Simulation summary

## HfTiN [Pmn21], +0.8% uniaxial strain along [010]
GGA-PBE results
volume: 14.0 Å³/atom